[r2SCAN-D4//ωB97X-D3(BJ)] gas-phase dissociative electron attachment e⁻ + V(OMe)3 → V(OMe)2⁻ + OCH3 (remark: not checked against measurements): Eth (thermochemical, 0 K) = 3.29 eV
[r2SCAN+rVV10 on r2SCAN geometries] Ru (space group P63/mmc), cleavage through a sheet of interstitial C in the (0001) plane, 3.95 C per nm² or 1 per 4 primitive cells of the plane, neutral cell, cut between atomic planes 2.13 Å apart (remark: not checked against measurements): change in the work of rigid separation from the pure host value, per carbon atom = -0.76 eV, ideal cleavage strength (rigid separation, estimated at the opening where the r2SCAN stress peaks) = 42.8 GPa, relative change in maximum cleavage stress with respect to the pristine crystal, estimated at the separation where the r²SCAN traction peaks = 1.8 %
[B2GP-PLYP-D3(BJ)//ωB97X-D3(BJ)] the gas-phase dissociative ionization e⁻ + Ta(NMe2)4 → Ta(NMe2)3⁺ + NMe2 + 2 e⁻ (remark: not checked against measurements): Eth (thermochemical, 0 K) = 8.50 eV
[r2SCAN on HSE06 geometries] baddeleyite-type hafnium dioxide, ruthenium-on-hafnium substitution, charge +1, spin 3/2, about C1 symmetry, nucleus: O with 1 Ru at 1.87 Å and 2 Hf at 2.13 to 2.20 Å, 1.87 Å from the atom with the most spin (remark: in a test radical the isotropic part was over 25% off the all-electron value): isotropic ¹⁷O hyperfine constant A_iso = -9.96 MHz, anisotropic ¹⁷O hyperfine coupling constant b (A∥ = a + 2b) = 6.44 MHz
[transition-state theory on r2SCAN+rVV10] amorphous Si3N4, surface groups: 4.3 NH2/nm² + 4.3 NH/nm², reaction [C4H11O3Si]* + Mo(CO)6 → [C4H11O3Si]Mo(CO)5* + CO at a full inhibitor layer of butyltrihydroxysilane (bound by Si(nBu)(OH)3 + NH2* → SiC4H11O3* + NH3; 3.4 per nm²), at a gas pressure of 10 Pa, in a 1.16 nm² simulation cell (remark: not checked against measurements; from a constrained structure, not a true saddle; its edge-sharing tetrahedra may be unusually reactive; one patch of a glass that a learned potential made; the slab has a lower form; with estimated vibrations): Arrhenius activation energy at 250 °C, relative to the adsorbed state = 1.66 eV, log10 of the forward prefactor in s⁻¹ at 250 °C, with the adsorbed state as the initial state = 12.2, log10 of the rate constant from the adsorbed state in s⁻¹ at 250 °C = -3.8, log10 of the probability of reaction per gas-surface collision at 250 °C = -16.6
[r2SCAN meta-GGA] Σ79 (11 1 6)[11-2] symmetric tilt grain boundary in bcc W (remark: not checked against measurements): work of separation W_sep to relaxed, clean crystal surfaces = 4.91 J m⁻², bulk work of separation W_sep for the same planes as the GB = 7.94 J m⁻²
[HSE06 ΔSCF on r2SCAN geometries] amorphous InGaZnO4 (cooled at 3 K/ps), Zn atom (neighbours O at 1.96, 1.96, 2.00, 2.14 and 2.34 Å; nearest metal Ga at 2.80 Å; 3.02 Å from the defect) at interstitial H (charge +1; as a hydroxyl; nearest metals Zn at 2.4 Å, In at 2.7 Å, Zn at 2.9 Å, Ga at 3.0 Å and Zn at 3.0 Å) (remark: not checked against measurements; a learned potential made the glass; includes a lasting rearrangement of the glass; without the cell's charged background, about 0.2 eV higher per unit of positive charge): Zn 2p core-level binding energy shift relative to the Zn average in the defect-free film = -0.21 eV
[ωB97M-V//r2SCAN+rVV10] NbCl5 on am-Al2O3 with a surface OH concentration of 7.2×10¹⁴ cm⁻², undissociated, 0.90 molecules/nm² (remark: not checked against measurements; one small patch, and a learned potential made the glass; the surface is metastable, as it has a lower form): adsorption energy, defined as E(adsorbate/surface) − E(surface) − E(free adsorbate) = -2.05 eV
[HSE06 on r2SCAN geometries] Sb-substituted InGaZnO4 (R3m, 25% of the Zn sublattice, 3.1×10²¹ cm⁻³), Ga and Zn on separate crystal planes, periodically arranged neutral dopants, cell fixed to the undoped r2SCAN one, site point group m, spin-orbit interaction omitted (remark: not checked against measurements; the valence band edge is ill-defined): mean energy of the Sb p level in the conduction band (above the valence band edge) = 6.35 eV, bottom of the Sb p level in the conduction band (above the valence band edge) = 6.13 eV, top of the Sb p level in the conduction band (above the valence band edge) = 6.59 eV, filling of the Sb p level in the conduction band = 0.0 %, share on Sb of the Sb p level in the conduction band = 39 %
[r2SCAN meta-GGA] NaCl (space group Fm-3m), (111) surface, 16.2 Å slab, relaxed in the 1×1 cell, cut between atomic planes 1.62 Å apart, with Na outermost on one side and Cl on the other, on the side cut with Na outermost, for the Cl atom 1.45 Å below the outermost atom (remark: may depend on the slab's thickness): outward displacement from the ideal bulk position = 0.26 angstrom, magnitude of the lateral shift from the unrelaxed bulk position = 0.00 angstrom, Bader effective charge Q = -1.01 e, d_min(Cl-Na) = 2.708 angstrom, local magnetic moment = 0.00 μ_B
[LAK + Landauer transport] the Σ99 (771)[1-10] symmetric tilt grain boundary in fcc Al (remark: the same calculation in r2SCAN missed its lab check): area-normalized resistance = 0.262 fΩ m², mean electron reflection probability = 26.0 %, specific Landauer conductance (per unit area) = 0.9916 ×10¹⁵ S/m²
[HSE06+rVV10 on r2SCAN+rVV10 geometries] Cr on pristine free-standing 1L h-BN (single atom) (remark: not checked against measurements; assumes that the spin changes freely): penetration barrier through the sheet from the landing site = 6.55 eV